Simulation summary

Compound	Space group	Functional	Result
WFe3B4	Pm	DFT (r2SCAN)	density 9.21 g/cm³; energy above competing phases 37 meV/atom; cohesive energy 6.11 eV/atom; states at Fermi level 0.43 per eV per atom
ThSb3N	P21/m	r2SCAN+rVV10	volume 26.2 Å³/atom